{"formula": "Mo", "sg": "Im-3m", "xc": "PBEsol+DMFT", "largest long-lived d-shell local moment in the paramagnetic state [μ_B]": 0.047, "largest instantaneous d-shell magnetic moment [μ_B]": 1.750, "m*/m_band": 1.103}
{"formula": "BaRh2Sn", "sg": "P6_3/mmc", "xc": "PBEsol+DMFT", "largest long-lived d-shell local moment in the paramagnetic state [μ_B]": 0.076, "largest instantaneous d-shell magnetic moment [μ_B]": 1.102, "m*/m_band": 1.153}
{"formula": "Ca2CoPt3", "sg": "C2/m", "xc": "PBEsol+DMFT", "largest long-lived d-shell local moment in the paramagnetic state [μ_B]": 0.757, "largest instantaneous d-shell magnetic moment [μ_B]": 1.560, "m*/m_band": 1.681}
{"formula": "CaOsFeO6", "sg": "P-31m", "case": "using the BaOsFeO6 cell parameters", "xc": "PBEsol+DMFT", "largest long-lived d-shell local moment in the paramagnetic state [μ_B]": 3.033, "largest instantaneous d-shell magnetic moment [μ_B]": 3.266}